Pd2AgZn (P4/mmm), V_Ag[0] center, 32-atom cell | AM05 | mean density of states in a window of roughly ±0.4 eV centred on EF: 0.258 states/eV per atom
Ir8Rh2Co (C2/m) | r²SCAN | net spin moment: 0.19 μB per atom
Fr2NaAsBr6 (Fm-3m) | r²SCAN+D3(BJ)+SOC | orientationally averaged effective hole mass (harmonic average): 2.178 m₀
wolframite-type ScTaO4 (P2/c), Cu substituting for Sc, 1 in 4 | DD-r²SCANH | calculated maximum gap around the Fermi energy: 3.010 eV | calculated electronic gap between occupied and empty levels: 2.894 eV | net spin magnetization integrated over the cell: 2 μB | maximum site-projected spin moment: 1.186 μB
InMnF3(100) slab (Ama2), 4.1 Å film | BEEF-vdW (remark: not the ground state) | net spin moment: 1.00 μB per atom
CoCuInSb (Pmn2_1) | vdW-DF3-opt2 | mean density of states in a window of roughly ±0.4 eV centred on EF: 0.553 states/eV per atom
BaMnPF(100) slab (P4/nmm), 3.9 Å film | PBEsol | work function Φ: 3.44 eV
Ga6NP3As2 (Pm), Ga_P[0] center (site 3 of 3), 24-atom cell, from the pure elements | PET-OMAD-S (machine-learned potential) | formation energy E_f: 2.13 eV
Rh6B2Sn3Bi2 (P-62m), V_Bi[0] center, 26-atom cell | PBEsol | mean density of states in a window of roughly ±0.4 eV centred on EF: 0.392 states/eV per atom
Sr4S3(10-11) slab (R-3m), 7.3 Å film | MS0 (remark: doubtful) | mean density of states in a window of roughly ±0.2 eV centred on EF: 0.408 states/eV per atom
NaLi2BiBr6 (R3), neutral Li vacancy (site 2 of 2), 40-atom cell, from the pure elements | vdW-DF3-opt1 (remark: doubtful: it includes the strain energy of another functional's geometry) | formation energy E_f: 4.02 eV
Ni6Zn2N (P4/mmm), Hg substituting for Zn, 1 in 8 | r²SCAN | lattice parameter a: 3.701 Å | unit-cell edge length c: 7.086 Å | avg. dopant–NN distance (12 neighbors): 2.653 Å | ΔV/V (per-atom volumes): 1.599 %
LaNiAuSn2 (Cmme), Bi_Sn center (5-fold site), 1 in 12 | SG4 | mean density of states in a window of roughly ±0.4 eV centred on EF: 0.424 states/eV per atom
Ta2WC3(001) slab (I4/mmm), 6.6 Å film | PBEsol | surface energy σ: 1.69 J m⁻²
MgPt5Ag2(100) slab (I4/mmm), 3.9 Å film | r²SCAN+SOC (remark: doubtful: it includes the strain energy of another functional's geometry) | surface energy σ: 1.76 J m⁻²
PbFe2HfO6(010) slab (Pmn2_1), 11.1 Å film | MS-B86bl (remark: not the ground state) | calculated bandgap energy: 0.29 eV